First-principles data

With PBEsol molecular dynamics, we obtain for one impact of a neutral 15 eV Ar atom on rearranged amorphous SiO$_2$ with F (incident along the normal, aimed at a point 0.1 Å from the highest atom, which is F, on a line that passes 0.10 Å from F 0.8 Å above the top and 1.02 Å from Si 0.4 Å below the top, slab at 0 K) (remark: not checked against measurements; one trajectory, not a mean; a learned potential made the glass) a max. Ar depth relative to the highest host atom (positive below, negative above) of 2.21 angstrom and a maximum kinetic energy of any recoiling slab atom of 8.47 eV.